Computed values

InGaZnO₄ (amorphous, quench rate = 3 K/ps), In atom (neighbours O at 2.06, 2.14, 2.17, 2.25, 2.27 and 2.37 Å; nearest metal Zn at 2.96 Å; 5.86 Å from the defect) at an O vacancy holding one H (charge 0; as H on metal; the missing O was bonded to 3 Ga; nearest metals Ga at 1.7 Å, Ga at 1.9 Å, Ga at 2.2 Å, Ga at 3.0 Å and Zn at 3.4 Å); HSE06 on r2SCAN geometries (remark: a learned potential made the glass; this form is never the stable one in HSE06); s-orbital spin population in the atom's PAW sphere 0.001 electrons; atomic p spin population (PAW sphere) 0.002 electrons; spin-up minus spin-down d occupation in the atom's PAW sphere 0.001 electrons
non-crystalline In–Ga–Zn oxide with [In]:[Ga]:[Zn] = 1:1:2, O atom (neighbours Ga at 1.82 Å (which has 4 O), Zn at 1.93 Å (4 O), In at 2.17 Å (4 O); 3.04 Å from the defect) at an O vacancy holding one H (charge 0; as H on metal; the missing O was bonded to 1 In and 2 Zn; nearest metals Zn at 1.7 Å, Zn at 2.0 Å, In at 2.3 Å, Zn at 3.0 Å and Zn at 3.1 Å); HSE06 on r2SCAN geometries (remark: a learned potential made the glass; this form is never the stable one in HSE06); s-orbital spin population in the atom's PAW sphere 0.012 electrons; atomic p spin population (PAW sphere) 0.107 electrons